Simulation summary

Task: estimate the VASP (PBEsol, Makov-Payne) result for threefold H beside Sn in polar HfO2 at Δμ(O) = −2 eV.
Answer: thermal trap depth (1st electron) 1.41 eV, lattice relaxation energy for the first electron 1.04 eV, optical ionization energy of the first trapped electron 2.45 eV and E_b 0.325 eV

Q: What does VASP (PBEsol, Makov-Payne) give for Y2O3 with a vacant four-coordinated site next to niobium and magnesium under Δμ(O) = −4 eV conditions?
A: The thermal trap depth (1st electron) is 2.11 eV, the lattice relaxation energy for the first electron is 1.02 eV, the effective correlation energy U_eff is 0.530 eV and the E_b is 0.848 eV.